formula, space group, system, functional, remark, isotropic ¹⁷O hyperfine coupling a [MHz], axial ¹⁷O hyperfine coupling b (A∥ = a + 2b) [MHz]
ZrSiO₄, #141, "Hᵢ–P_Si pair, charge -1, spin 1/2, about C1 symmetry, nucleus: O with 1 Si at 1.61 Å and 2 Zr at 2.19 to 2.23 Å, 2.23 Å from the atom with the most spin", r2SCAN on HSE06 geometries, this charge is never the stable one; in a test radical the isotropic part was over 25% off the all-electron value, 2.28, -0.85